Calculated properties

ωB97X-D3(BJ) predicts that the reactant complex of the gas-phase abstraction Ga(CH3)3 + H → Ga(CH2)(CH3)2 + H2 (doublet) has a ΔS with respect to the free reactants at 298 K and 1 bar of -76.2 J/(mol K), an internuclear distance R(Ga–H) of the additional bond between the two reactant fragments of 1.58 Å, a Mayer bond index of the additional Ga–H bond joining the two reactants of 0.94, a Hirshfeld partial charge summed over the first reactant's atoms of 0.16 e and an excess of spin-up over spin-down electrons on the first reactant's atoms of 0.98.

ωB97X-D3(BJ) predicts that the reactant complex of the gas-phase ligand exchange Si(CH3)3(N(CH3)2) + Zn(C2H5)2 → Si(CH2CH3)(CH3)3 + Zn(N(CH3)2)(C2H5) (singlet) has a ΔS with respect to the free reactants at 298 K and 1 bar of -197.7 J/(mol K) and a Hirshfeld partial charge summed over the first reactant's atoms of 0.17 e.